First-principles data

Ca5PaN5 [C2/m] by r2SCAN → CBM effective mass 0.49 m₀
tetragonal Ba₃In₂O₅Te [P4/mmm] by r2SCAN → CBM effective mass 0.22 m₀
cubic Dy₂Ru₂O₇ [Fd3̄m] by r2SCAN → CBM effective mass 1.30 m₀
monoclinic Cu₂SiTe₃ [Cc] by r²SCAN+rVV10 → CBM effective mass 0.34 m₀
triclinic YPSe₃S [P1̄] by r²SCAN+rVV10 → CBM effective mass 0.84 m₀
Tl2CaO4 [Cmcm] by r2SCAN → CBM effective mass 0.21 m₀
KTlNiF6 [P-31c] by r²SCAN+U → CBM effective mass 0.96 m₀
Ra3ThS7 [Imm2] by r²SCAN+rVV10 → CBM effective mass 0.61 m₀
orthorhombic Ba₂As [Cmc2₁] by r²SCAN+rVV10 → CBM effective mass 0.68 m₀
CuZnAs2O7 [P21/c] by r2SCAN → CBM effective mass 9.90 m₀
triclinic C₁₆H₁₄BrCuN₂O [P1̄] by r²SCAN+rVV10 → CBM effective mass 5.20 m₀
monoclinic RbYTiS₄ [P2₁/m] by r²SCAN+rVV10 → CBM effective mass 2.50 m₀
triclinic C₁₂H₁₄N₂OS [P1̄] by r²SCAN+rVV10 → CBM effective mass 11.00 m₀
monoclinic K₂AuPO₄ [P2₁/m] by r2SCAN → CBM effective mass 1.00 m₀
CaV2O4 [P1] by r²SCAN+U → CBM effective mass 21.00 m₀
C22H40N10O8 [P-1] by r²SCAN+rVV10 → CBM effective mass 9.90 m₀
cubic Rb₂UPuO₆ [Fm3̄m] by r2SCAN → CBM effective mass 11.00 m₀
cubic K₂PaNpO₆ [Fm3̄m] by r2SCAN → CBM effective mass 9.40 m₀
Bi2WO6 [Aea2] by r2SCAN → CBM effective mass 1.70 m₀
MnScSe3 [C2/m] by r2SCAN → CBM effective mass 0.99 m₀
tetragonal Sr₃Sc₂O₅Te [P4/mmm] by r2SCAN → CBM effective mass 0.51 m₀
monoclinic Tl₃La₂TbS₆ [C2/m] by r²SCAN+rVV10 → CBM effective mass 1.20 m₀
C-type RhP₃O₉ by r2SCAN → CBM effective mass 20.00 m₀
monoclinic Cs₂SrP₂O₇ [C2/c] by r2SCAN → CBM effective mass 0.47 m₀